DFT-r2SCAN run on Ag2AuAl [I4/mmm] finished: states at Fermi level with spin-orbit coupling = 0.25 per eV per atom
DFT-r2SCAN run on Zr6RhAu5 [C2/m] finished: states at Fermi level with spin-orbit coupling = 0.57 per eV per atom
DFT-r2SCAN run on Sr2Au3Zn [Fmmm] finished: states at Fermi level with spin-orbit coupling = 0.58 per eV per atom
r2SCAN+rVV10 run on Cs3Ce2ThTe6 [C2/m] finished: states at Fermi level with spin-orbit coupling = 0.78 per eV per atom
DFT-r2SCAN run on CaAuSn2 [Cmcm] finished: states at Fermi level with spin-orbit coupling = 0.29 per eV per atom
DFT-r2SCAN run on Hf3Ni2Ru [P4/mmm] finished: states at Fermi level with spin-orbit coupling = 0.60 per eV per atom, cohesive energy with spin-orbit coupling = 6.09 eV/atom
DFT-r2SCAN run on TaRu [P4/mmm] finished: states at Fermi level with spin-orbit coupling = 0.91 per eV per atom, cohesive energy with spin-orbit coupling = 7.17 eV/atom
r2SCAN+rVV10 run on SnIrS4 [P2/m] finished: states at Fermi level with spin-orbit coupling = 0.61 per eV per atom
r2SCAN+rVV10 run on La4IrPTe2 [P2/m] finished: states at Fermi level with spin-orbit coupling = 0.64 per eV per atom
r2SCAN+rVV10 run on In2USnTe4 [P2/m] finished: states at Fermi level with spin-orbit coupling = 0.44 per eV per atom
r2SCAN+rVV10 run on Pa2Br8F [Immm] finished: states at Fermi level with spin-orbit coupling = 1.00 per eV per atom
DFT-r2SCAN run on Ta8Au [I4/mmm] finished: states at Fermi level with spin-orbit coupling = 0.69 per eV per atom
DFT-r2SCAN run on PdPt2Cu [Imma] finished: states at Fermi level with spin-orbit coupling = 0.86 per eV per atom
DFT-r2SCAN run on Ti6Co2Pt [Immm] finished: states at Fermi level with spin-orbit coupling = 0.87 per eV per atom, cohesive energy with spin-orbit coupling = 5.07 eV/atom
r2SCAN+rVV10 run on Y5AlTe4 [I4/m] finished: states at Fermi level with spin-orbit coupling = 0.36 per eV per atom
DFT-r2SCAN run on Mn2RuIr9 [P4/mmm] finished: states at Fermi level with spin-orbit coupling = 0.78 per eV per atom, cohesive energy with spin-orbit coupling = 6.02 eV/atom
DFT-r2SCAN run on SrHg3 [P63/mmc] finished: states at Fermi level with spin-orbit coupling = 0.50 per eV per atom
DFT-r2SCAN run on Rb8Au2HgO [P-1] finished: states at Fermi level with spin-orbit coupling = 0.31 per eV per atom
DFT-r2SCAN run on Nb6Rh5Ir [Immm] finished: states at Fermi level with spin-orbit coupling = 0.79 per eV per atom, cohesive energy with spin-orbit coupling = 6.38 eV/atom
DFT-r2SCAN run on Ti3RhIr2 [P4/mmm] finished: states at Fermi level with spin-orbit coupling = 0.89 per eV per atom, cohesive energy with spin-orbit coupling = 6.22 eV/atom
DFT-r2SCAN run on BaAu [Fm-3m] finished: states at Fermi level with spin-orbit coupling = 0.65 per eV per atom
DFT-r2SCAN run on MgPtZn [Imma] finished: states at Fermi level with spin-orbit coupling = 0.31 per eV per atom, cohesive energy with spin-orbit coupling = 3.44 eV/atom
r2SCAN+rVV10 run on Na2ThUSe4 [P2/m] finished: states at Fermi level with spin-orbit coupling = 0.51 per eV per atom
DFT-r2SCAN run on Sc4PdAu3 [Pmmm] finished: states at Fermi level with spin-orbit coupling = 0.62 per eV per atom
DFT-r2SCAN run on Ca2Ga5Sn [Cmcm] finished: states at Fermi level with spin-orbit coupling = 0.30 per eV per atom
DFT-r2SCAN run on Zr6GeSb2 [P-62m] finished: states at Fermi level with spin-orbit coupling = 0.30 per eV per atom
DFT-r2SCAN run on Y5Co2Au2 [P-1] finished: states at Fermi level with spin-orbit coupling = 0.76 per eV per atom
r2SCAN+rVV10 run on BaIn4Bi2 [P42/mnm] finished: states at Fermi level with spin-orbit coupling = 0.43 per eV per atom
DFT-r2SCAN run on Li6Au5Zn [C2/m] finished: states at Fermi level with spin-orbit coupling = 0.24 per eV per atom
DFT-r2SCAN run on Sc4AuC2As [P-6m2] finished: states at Fermi level with spin-orbit coupling = 0.49 per eV per atom
DFT-r2SCAN run on TiAu3Al2 [P63/mmc] finished: states at Fermi level with spin-orbit coupling = 0.48 per eV per atom
DFT-r2SCAN run on FrAuTl2 [Cmcm] finished: states at Fermi level with spin-orbit coupling = 0.71 per eV per atom